First-principles data

According to GW (G0W0 from LDA), perovskite-type RbNbO3 (Amm2) has a computed direct band gap of 4.530 eV.